{"compound": "Al3B28", "space_group": "P1", "method": "r²SCAN", "formation energy [eV per atom]": 0.0}
{"compound": "GdAlO3 perovskite", "method": "r²SCAN", "formation energy [eV per atom]": -3.6, "experiment": "formation enthalpy -1785 kJ/mol, or -3.7001 eV/atom (perovskite, 298 K)"}
{"compound": "CuAl0.75Fe0.25S2", "space_group": "I-42d", "system": "random-alloy phase", "method": "r²SCAN", "formation energy [eV per atom]": -0.9}
{"compound": "MoO2(TeO3)", "space_group": "P21/c", "method": "r2SCAN+rVV10", "formation energy [eV per atom]": -1.7}
{"compound": "La3InO3", "space_group": "C2/m", "method": "r²SCAN", "formation energy [eV per atom]": -2.8}
{"compound": "Sr3Rh", "space_group": "Cmcm", "method": "r2SCAN+rVV10", "formation energy [eV per atom]": -0.1}
{"compound": "Ge0.25Pt0.75O2", "space_group": "P42/mnm", "system": "random-alloy phase", "method": "r²SCAN", "remark": "The cell didn't keep the structure that is given, since the atoms of one kind of site moved 0.22 Å together, so its values are those of a distorted form", "formation energy [eV per atom]": -0.9}
{"compound": "RuSi0.233Sc0.767", "space_group": "Pm-3m", "system": "random-alloy phase", "method": "r²SCAN", "formation energy [eV per atom]": -0.6}
{"compound": "NbAsP (76.7% P)", "space_group": "I41md", "system": "random-alloy phase", "method": "r²SCAN", "formation energy [eV per atom]": -1.0}
{"compound": "Fe3.75V1.25SiB2", "space_group": "I4/mcm", "system": "random-alloy phase", "method": "r²SCAN", "formation energy [eV per atom]": -0.4}
{"compound": "GeNb2O6", "space_group": "Cc", "method": "r²SCAN", "formation energy [eV per atom]": -2.5}
{"compound": "MgHf5N6", "space_group": "C2/m", "method": "r²SCAN", "formation energy [eV per atom]": -1.8}
{"compound": "Cu3As0.25Fe0.75S4", "space_group": "I-42m", "system": "random-alloy phase", "method": "r²SCAN", "formation energy [eV per atom]": -0.4}
{"compound": "modderite (CoAs)", "method": "r²SCAN", "formation energy [eV per atom]": -0.2, "experiment": "formation enthalpy -13.6 kcal/mol (CoP type, 298 K)"}
{"compound": "KSn2Br6", "space_group": "C2/m", "method": "r2SCAN+rVV10", "formation energy [eV per atom]": -1.0}
{"compound": "Ni0.125Zn0.875TiO3", "space_group": "R-3", "system": "random alloy", "method": "r2SCAN+U", "formation energy [eV per atom]": -2.6}
{"compound": "Cu2HgGe0.6Sn0.4S4", "space_group": "I-42m", "system": "random-alloy phase", "method": "r²SCAN", "formation energy [eV per atom]": -0.4}
{"compound": "CuMg2AlSe4", "space_group": "I-42m", "method": "r²SCAN", "formation energy [eV per atom]": -1.1}
{"compound": "Mo0.75Mn0.25O2", "space_group": "P42/mnm", "system": "random-alloy phase", "method": "r2SCAN+U", "formation energy [eV per atom]": -2.0}
{"compound": "Mg0.75Mn0.25Te", "space_group": "P63mc", "system": "random-alloy phase", "method": "r2SCAN+rVV10", "formation energy [eV per atom]": -0.9}
{"compound": "HgMgTe (62.9% Hg)", "space_group": "F-43m", "system": "random-alloy phase", "method": "r2SCAN+rVV10", "formation energy [eV per atom]": -0.5}
{"compound": "Ta5Si0.75Ga2.25", "space_group": "I4/mcm", "system": "random-alloy phase", "method": "r²SCAN", "formation energy [eV per atom]": -0.4}
{"compound": "Nb2GaC MAX phase", "space_group": "P63/mmc", "method": "r²SCAN", "formation energy [eV per atom]": -0.6}
{"compound": "SrIrO4", "space_group": "Pbcm", "method": "r²SCAN", "formation energy [eV per atom]": -1.6}
{"compound": "Ti0.5V3.5O7", "space_group": "P1", "system": "random-alloy phase", "method": "r2SCAN+U", "formation energy [eV per atom]": -2.6}
{"compound": "Ni0.492Pd0.508", "space_group": "Fm-3m", "system": "random-alloy phase", "method": "r²SCAN", "formation energy [eV per atom]": 0.0}
{"compound": "Dy2CuGe4O12", "space_group": "P-1", "method": "r²SCAN", "formation energy [eV per atom]": -2.3}
{"compound": "Ni0.75Zn0.25WO4", "space_group": "P2/c", "system": "random-alloy phase", "method": "r2SCAN+U", "formation energy [eV per atom]": -2.0}
{"compound": "Sc0.733Y0.267S", "space_group": "Fm-3m", "system": "random-alloy phase", "method": "r²SCAN", "formation energy [eV per atom]": -2.1}
{"compound": "Ba4In6O13", "space_group": "Iba2", "method": "r²SCAN", "formation energy [eV per atom]": -2.2}
{"compound": "YV0.75Cr0.25O3", "space_group": "Pnma", "system": "random alloy", "method": "r2SCAN+U", "formation energy [eV per atom]": -3.3}
{"compound": "Zn2Ge3O8", "space_group": "P4332", "method": "r²SCAN", "formation energy [eV per atom]": -1.8}